Computed values

Within PET-MAD-S 1.6 (machine-learned potential), InLaPd2 (space group R-3m) is found to have an elastic tensor component C44 of 21.53 GPa, a Poisson's ratio (Hill) of 0.330, a longitudinal acoustic velocity (polycrystalline average) of 3.485 km/s, a polycrystalline shear wave velocity of 1.756 km/s and a Debye characteristic temperature from elastic data of 208.6 K.
Zn3Cd3S2Se4 (space group #156) was studied in Stillinger-Weber (force field), where its elastic tensor component C44 equals 30.61 GPa, its Poisson's ratio (Hill) equals 0.278, its longitudinal acoustic velocity (polycrystalline average) equals 4.611 km/s, its polycrystalline shear wave velocity equals 2.557 km/s and its Debye characteristic temperature from elastic data equals 293.4 K.
In4As3Sb (space group #115) was studied in r²SCAN, where its elastic tensor component C44 equals 34.24 GPa, its Poisson's ratio (Hill) equals 0.290, its empirical-model Hv equals 3.927 GPa, its longitudinal acoustic velocity (polycrystalline average) equals 3.980 km/s, its polycrystalline shear wave velocity equals 2.165 km/s and its Debye characteristic temperature from elastic data equals 231.1 K.
Yb2O2Se (ytterbium oxyselenide) (space group #164) (external pressure of 3 GPa) was studied in PET-OMat-S (machine-learned potential), where its elastic tensor component C44 equals 83.56 GPa, its Poisson's ratio (Hill) equals 0.282, its longitudinal acoustic velocity (polycrystalline average) equals 4.872 km/s, its polycrystalline shear wave velocity equals 2.683 km/s and its Debye characteristic temperature from elastic data equals 352.3 K.
Within PET-OMAD-S (machine-learned potential), NbHf4N4 (space group #87) is found to have an elastic tensor component C44 of 119.3 GPa, a Poisson's ratio (Hill) of 0.257, a longitudinal acoustic velocity (polycrystalline average) of 5.662 km/s, a polycrystalline shear wave velocity of 3.238 km/s and a Debye characteristic temperature from elastic data of 463.8 K.
FePtSi (space group P63/mmc) (on the lattice of FeNiSi) was studied in PBEsol, where its elastic tensor component C44 equals 98.99 GPa and its largest single-site spin moment (m_max) equals 0.215 Bohr magnetons.
SnNiMn (space group #194) was studied in PBEsol, where its elastic tensor component C44 equals 40.13 GPa, its Poisson's ratio (Hill) equals 0.335, its longitudinal acoustic velocity (polycrystalline average) equals 4.654 km/s, its polycrystalline shear wave velocity equals 2.319 km/s and its Debye characteristic temperature from elastic data equals 318.8 K.
Measurements on CdO (Fm-3m) find a Debye temperature of 415 K (cubic). Within LDA+U, rock salt cadmium oxide is found to have an elastic tensor component C44 of 47.25 GPa, a Poisson's ratio (Hill) of 0.358, a longitudinal acoustic velocity (polycrystalline average) of 5.235 km/s, a polycrystalline shear wave velocity of 2.461 km/s and a Debye characteristic temperature from elastic data of 354.3 K.
Measurements on SnS (Pnma) find a Poisson's ratio of 0.37 (ultrasonic pulse echo), a longitudinal speed of sound of 3715 m/s (ultrasonic pulse echo) and a transverse speed of sound of 1701 m/s (ultrasonic pulse echo). Measurements on SnS (phase not stated) find a Debye temperature of 270 K (80 K). SnS (tin monosulfide) (space group #187) was studied in PET-OMat-S (machine-learned potential), where its elastic tensor component C44 equals 17.77 GPa, its Poisson's ratio (Hill) equals 0.404, its longitudinal acoustic velocity (polycrystalline average) equals 3.501 km/s, its polycrystalline shear wave velocity equals 1.404 km/s and its Debye characteristic temperature from elastic data equals 161.7 K.
Within PET-OMat-S (machine-learned potential), RhCo4 (space group I4/m) is found to have an elastic tensor component C44 of 126.3 GPa, a Poisson's ratio (Hill) of 0.255, a longitudinal acoustic velocity (polycrystalline average) of 5.122 km/s, a polycrystalline shear wave velocity of 2.938 km/s and a Debye characteristic temperature from elastic data of 428.4 K.
TiZr2S3Se3 (space group #146) was studied in PET-MAD-S 1.6+D3(BJ) (machine-learned potential), where its elastic tensor component C44 equals 9.54 GPa and its Poisson's ratio (Hill) equals 0.235.
Within PET-MAD-S 1.6 (machine-learned potential), Cu3Ag5 (space group #123) is found to have an elastic tensor component C44 of 53.97 GPa, a Poisson's ratio (Hill) of 0.351, a longitudinal acoustic velocity (polycrystalline average) of 3.766 km/s, a polycrystalline shear wave velocity of 1.803 km/s and a Debye characteristic temperature from elastic data of 243.9 K.
TlAl5Zr12N6 (space group #189) was studied in PET-OMat-S (machine-learned potential), where its elastic tensor component C44 equals 85.77 GPa, its Poisson's ratio (Hill) equals 0.255, its longitudinal acoustic velocity (polycrystalline average) equals 6.031 km/s, its polycrystalline shear wave velocity equals 3.460 km/s and its Debye characteristic temperature from elastic data equals 446.7 K.
PdMo8 (space group #139) was studied in EAM (force field), where its elastic tensor component C44 equals 108.5 GPa, its Poisson's ratio (Hill) equals 0.297, its longitudinal acoustic velocity (polycrystalline average) equals 6.161 km/s, its polycrystalline shear wave velocity equals 3.310 km/s and its Debye characteristic temperature from elastic data equals 439.2 K.
Within PBEsol, HgSbP (space group #160) is found to have an elastic tensor component C44 of 4.36 GPa, a Poisson's ratio (Hill) of 0.361, a longitudinal acoustic velocity (polycrystalline average) of 2.167 km/s, a polycrystalline shear wave velocity of 1.010 km/s and a Debye characteristic temperature from elastic data of 116.2 K.
Within PET-OMat-S (machine-learned potential), Sn7Nb10 (space group #162) is found to have an elastic tensor component C44 of 52.66 GPa, a Poisson's ratio (Hill) of 0.316, a longitudinal acoustic velocity (polycrystalline average) of 5.109 km/s, a polycrystalline shear wave velocity of 2.652 km/s and a Debye characteristic temperature from elastic data of 325.9 K.
Mg3Pt2 (space group #164) was studied in PET-OMat-S (machine-learned potential), where its elastic tensor component C44 equals 35.25 GPa, its Poisson's ratio (Hill) equals 0.313, its longitudinal acoustic velocity (polycrystalline average) equals 4.042 km/s, its polycrystalline shear wave velocity equals 2.109 km/s and its Debye characteristic temperature from elastic data equals 264.1 K.
La2CrAlO6 (space group P4/mmm) (on the lattice of Ac2CrAlO6) was studied in HSE06, where its elastic tensor component C44 equals 116.9 GPa, its largest single-site spin moment (m_max) equals 2.531 Bohr magnetons, its Poisson's ratio (Hill) equals 0.219, its longitudinal acoustic velocity (polycrystalline average) equals 7.075 km/s, its polycrystalline shear wave velocity equals 4.245 km/s and its Debye characteristic temperature from elastic data equals 614.9 K.
Within PET-MAD-S 1.6 (machine-learned potential), Al5Ti4Cu (space group #123) is found to have an elastic tensor component C44 of 110.2 GPa, a Poisson's ratio (Hill) of 0.250, a longitudinal acoustic velocity (polycrystalline average) of 7.020 km/s, a polycrystalline shear wave velocity of 4.053 km/s and a Debye characteristic temperature from elastic data of 538.5 K.
SnSr3S4 (space group #221) was studied in PBEsol, where its elastic tensor component C44 equals 21.68 GPa, its Poisson's ratio (Hill) equals 0.258, its longitudinal acoustic velocity (polycrystalline average) equals 4.907 km/s, its polycrystalline shear wave velocity equals 2.802 km/s and its Debye characteristic temperature from elastic data equals 313.0 K.
Within PBEsol, GaLuO3 (space group #221) is found to have an elastic tensor component C44 of 93.97 GPa, a Poisson's ratio (Hill) of 0.281, a longitudinal acoustic velocity (polycrystalline average) of 6.160 km/s, a polycrystalline shear wave velocity of 3.398 km/s and a Debye characteristic temperature from elastic data of 510.7 K.
Y4PtNi3 (space group I4/mmm) was studied in SevenNet-l3i5 (machine-learned potential), where its elastic tensor component C44 equals 12.34 GPa, its Poisson's ratio (Hill) equals 0.397, its longitudinal acoustic velocity (polycrystalline average) equals 3.846 km/s, its polycrystalline shear wave velocity equals 1.592 km/s and its Debye characteristic temperature from elastic data equals 196.8 K.
Cd2SSe (space group #156) was studied in Stillinger-Weber (force field), where its elastic tensor component C44 equals 33.44 GPa, its Poisson's ratio (Hill) equals 0.240, its longitudinal acoustic velocity (polycrystalline average) equals 4.448 km/s, its polycrystalline shear wave velocity equals 2.601 km/s and its Debye characteristic temperature from elastic data equals 289.1 K.
PbPtH6 (space group #166) was studied in PET-OMat-S (machine-learned potential), where its elastic tensor component C44 equals 16.71 GPa, its Poisson's ratio (Hill) equals 0.289, its longitudinal acoustic velocity (polycrystalline average) equals 2.810 km/s, its polycrystalline shear wave velocity equals 1.532 km/s and its Debye characteristic temperature from elastic data equals 232.2 K.
Within MACE-MPA-0 (machine-learned potential), PbB2SnO6 (space group R-3) is found to have an elastic tensor component C44 of 39.52 GPa, a Poisson's ratio (Hill) of 0.314, a longitudinal acoustic velocity (polycrystalline average) of 5.402 km/s, a polycrystalline shear wave velocity of 2.811 km/s and a Debye characteristic temperature from elastic data of 403.1 K.
Within GFN1-xTB (tight binding), CdPb3Se4 (space group #123) is found to have an elastic tensor component C44 of 14.15 GPa, a Poisson's ratio (Hill) of 0.324, a longitudinal acoustic velocity (polycrystalline average) of 3.780 km/s, a polycrystalline shear wave velocity of 1.931 km/s and a Debye characteristic temperature from elastic data of 217.8 K.
Within SevenNet-l3i5 (machine-learned potential), Lu2CN2O2 (space group P-3m1) is found to have an elastic tensor component C44 of 20.76 GPa and a Poisson's ratio (Hill) of 0.377.
B5PAs3Sb (space group #160) was studied in MACE-MPA-0 (machine-learned potential), where its elastic tensor component C44 equals 61.48 GPa, its Poisson's ratio (Hill) equals 0.307, its empirical-model Hv equals 10.59 GPa, its longitudinal acoustic velocity (polycrystalline average) equals 7.101 km/s, its polycrystalline shear wave velocity equals 3.745 km/s and its Debye characteristic temperature from elastic data equals 513.3 K.
SrCuAs (space group P4/nmm) was studied in PBEsol, where its elastic tensor component C44 equals 35.05 GPa, its Poisson's ratio (Hill) equals 0.249, its longitudinal acoustic velocity (polycrystalline average) equals 4.178 km/s, its polycrystalline shear wave velocity equals 2.417 km/s and its Debye characteristic temperature from elastic data equals 288.2 K.
Within SevenNet-0 (machine-learned potential), Ba2CuCl6 (space group I4/mmm) is found to have an elastic tensor component C44 of 4.40 GPa, a Poisson's ratio (Hill) of 0.386, a longitudinal acoustic velocity (polycrystalline average) of 3.317 km/s, a polycrystalline shear wave velocity of 1.429 km/s and a Debye characteristic temperature from elastic data of 162.8 K.
Al2Rh2Si (space group #164) (lattice fixed to that of Co2Al2Si) was studied in MACE-MPA-0 (machine-learned potential), where its elastic tensor component C44 equals 114.2 GPa, its Poisson's ratio (Hill) equals 0.370, its longitudinal acoustic velocity (polycrystalline average) equals 8.088 km/s, its polycrystalline shear wave velocity equals 3.668 km/s and its Debye characteristic temperature from elastic data equals 524.0 K.
Within PET-OMat-S (machine-learned potential), CrNb2AlC3 (space group R3m) is found to have an elastic tensor component C44 of 107.9 GPa, a Poisson's ratio (Hill) of 0.296, a longitudinal acoustic velocity (polycrystalline average) of 7.635 km/s, a polycrystalline shear wave velocity of 4.106 km/s and a Debye characteristic temperature from elastic data of 608.3 K.